Calculated properties

PW91 predicts that HfCrCN in P3m1 (remark: not the ground state) has a density of states within about 0.4 eV of the Fermi level of 0.658 states/eV per atom, a spin polarisation near the Fermi level of 47.84 % and a largest spin moment on one atom of 1.660 μB. SevenNet-l3i5 (machine-learned potential) predicts that CsLuS2 in R-3m has an energy of formation of -1.8 eV per atom. DFT-PBEsol gives SnPbGe₂P₂As₂ in Cm (1 + 1 superlattice) an energy of formation of 0.0 eV per atom. DFT-PBEsol predicts that BeFeNiSi in F4̄3m has a density of states within about 0.4 eV of the Fermi level of 0.459 states/eV per atom. SCAN predicts that PtAu in Cmme (4 + 4 superlattice) has a theoretical band gap of 0.0 eV. When Au0.5Pt0.5 (alloy) is measured, the band gap is 0 eV (metallic, no gap). DFT (LDA) predicts that a nanosheet of WSe₂ (two layers, turned 180°, Se over W) has a theoretical band gap of 1.3 eV. DFT-PBE predicts that a nanosheet of HfSeTe (two layers, turned 180°, Te over Te) (remark: doubtful) has a work function of 4.9 eV. MACE-MPA-0+D3(BJ) (machine-learned potential) predicts that GeSiO₄ in Pmn2₁ has an energy of formation of -2.4 eV per atom.